Calculated properties

Ge5SSe2Te2 (R3m) was studied in MACE-MPA-0 (machine-learned potential), where its heat of formation equals -0.2 eV atom⁻¹.

InGaBi2 (P3m1) was studied in GGA-PBEsol, where its heat of formation equals 0.1 eV atom⁻¹.

Within PET-OMat-S (machine-learned potential), ScTlTe2 (R3m, rhombohedral) is found to have a heat of formation of -0.9 eV atom⁻¹.

MoW2S3Se3 (Cm, monoclinic) was studied in rVV10, where its heat of formation equals -0.7 eV atom⁻¹.

Within r²SCAN, Cs3As (Fm-3m, cubic) is found to have a heat of formation of -0.4 eV atom⁻¹.

SnZrHfTe6 (P312, trigonal) was studied in HSE06+D3(BJ), where its heat of formation equals -0.7 eV atom⁻¹.

Within SOGGA, Mn2CaO5 (Pmmn, orthorhombic) (remark: doubtful: it includes the strain energy of another functional's geometry) is found to have a heat of formation of -2.0 eV atom⁻¹.

Al4Ni2IrRh (Pmm2, orthorhombic) was studied in HSE (remark: doubtful: it includes the strain energy of another functional's geometry), where its heat of formation equals -1.0 eV atom⁻¹.

CuBC4N4 (P-43m, cubic) was studied in r²SCAN, where its heat of formation equals 0.2 eV atom⁻¹.

Within SG4, HfZr3C4 (I4/mmm) is found to have a heat of formation of -0.9 eV atom⁻¹.

Al2GaNiAu2Ti3 (Amm2, orthorhombic) was studied in mBEEF (remark: doubtful: it includes the strain energy of another functional's geometry), where its heat of formation equals -0.6 eV atom⁻¹.

MoTa (Fd-3m, cubic) was studied in PET-OMAD-S (machine-learned potential), where its heat of formation equals -0.1 eV atom⁻¹.

Within r²SCAN, MgNbTi (Imm2, orthorhombic) is found to have a heat of formation of 0.2 eV atom⁻¹.

Within GGA-PBEsol, GaCs4Br5 (I4, tetragonal) is found to have a heat of formation of -1.6 eV atom⁻¹.

Hg2OTe (I-42d) was studied in HSE, where its heat of formation equals -0.1 eV atom⁻¹.

CsRbS (F-43m, cubic) was studied in DFT-LDA, where its heat of formation equals -1.3 eV atom⁻¹.

Within r²SCAN, Sr2AuAl7 (P-4m2) is found to have a heat of formation of -0.4 eV atom⁻¹.

HfSi5C4Ge2 (P3m1) was studied in DFT-LDA (remark: doubtful: it includes the strain energy of another functional's geometry), where its heat of formation equals 0.1 eV atom⁻¹.

Within DFT-LDA, In2SiS (R-3m) (remark: doubtful: it includes the strain energy of another functional's geometry) is found to have a heat of formation of -0.1 eV atom⁻¹.

chalcopyrite AlAgTe2 was studied in optB88-vdW, where its heat of formation equals -0.4 eV atom⁻¹.

Within BEEF-vdW, CTGS (Ca3Ga3Si2TaO14) is found to have a heat of formation of -2.7 eV atom⁻¹.

Within rSCAN, BAl2P2As (P3m1, trigonal) (remark: doubtful: it includes the strain energy of another functional's geometry) is found to have a heat of formation of -0.3 eV atom⁻¹.

Within AM05, TaVPt6 (Cmmm) (remark: doubtful: it includes the strain energy of another functional's geometry) is found to have a heat of formation of -0.6 eV atom⁻¹.

Within GGA-PBEsol, V2MgBa2O8 (R-3m, rhombohedral) is found to have a heat of formation of -2.7 eV atom⁻¹.